Simulation summary

Sn substituting for Al (9-fold site) in PdAl5 (space group I4/mcm) (1 in 40) was studied in r2SCAN meta-GGA, where its a equals 6.373 angstrom, its lattice parameter c equals 10.01 angstrom, its average distance from the dopant site to its 9 nearest neighbors equals 2.892 angstrom and its ΔV/V (per-atom volumes) equals 0.917 %.

Within r2SCAN meta-GGA, a P_B center (site 1 of 4) in Fe5NiB6 (space group Amm2) (substituted fraction x = 1/18) (remark: doubtful: it relaxed to a cell whose proportions differ from the given one's by over 8%) is found to have a N(E) within ~0.4 eV of E_F of 0.445 states/eV per atom, a degree of spin polarisation around E_F of -39.39 %, a net magnetic moment of the simulation cell (spin only) of 26.33 μB and a largest local spin magnetic moment μ_spin of 2.117 μB.

MnCrCo2Ge2 (space group C2/m) was studied in DFT (PBEsol), where its net magnetization equals 0.87 μB/atom.

The (100) surface of Ag2HgSI2 (space group Cmc21) (6.8 Å film) was studied in r2SCAN+rVV10, where its electron affinity equals 4.07 eV.

Within Stillinger-Weber (force field), ordered Cd0.8Hg0.2S0.4Se0.6 (space group Cm) is found to have a Hill shear modulus of 31.65 GPa, a VRH Young's modulus of 80.08 GPa, a highest zone-center phonon frequency of the computed cell of 362.9 cm⁻¹, an energy of mixing ΔE_mix (reference states: Cd5S2Se3 and Hg5S2Se3, both in space group Cm) of -0.761 meV/atom, a ν_H of 0.265 and an isotropic aggregate V_P of 4.083 km/s.

Within DFT (PBEsol), a V_Se^{0} center in ordered ZnS0.5Se0.25Te0.25 (space group Pmm2) (32-atom supercell, referenced to the pure elements) is found to have a defect formation enthalpy ΔH_f of 3.23 eV.

3C-GeC was studied in DFT-LDA, where its incompressibility equals 196 GPa.

Ba3RuFe2O9 (space group P-3m1) was studied in HSE06 hybrid DFT, where its net magnetization equals 0.80 μB/atom.

Within r2SCAN meta-GGA, a V_Cu^{0} center (next to 8 Cu and 4 Pd) in Pd4Cu5 (space group Immm) (27 atoms/cell) is found to have a N(E) within ~0.4 eV of E_F of 0.619 states/eV per atom.

A Zn_i^{0} center in ordered Hg0.2Zn0.8S0.2Te0.8 (space group Cm) (30 atoms/cell) was studied in MS-B86bl, where its computed maximum gap around the Fermi energy equals 0.581 eV and its computed energy separation between the highest filled and lowest empty states equals 0.581 eV.

Ta5W4Cu(110) (space group P4/mmm) (6.8 Å slab) was studied in DFT-LDA (remark: doubtful: it includes the strain energy of another functional's geometry), where its specific surface energy equals 3.37 J m⁻².

Within DFT (PBEsol), a Hf_Ti center (site 1 of 7) in Ti7WC6N2 (space group Pm) (substituted fraction x = 1/14) is found to have an energy of substitution of 0.30 eV.